PBEsol gives Pb₃Cd₂Te₅ (C2/m) a lattice constant a of 14.60 Å, a lattice constant b of 4.430 Å, a lattice constant c of 10.78 Å, a density of 8.077 g/cm³, a mean distance to the nearest neighbour of 3.062 Å and a β of the conventional cell of 118.9 °.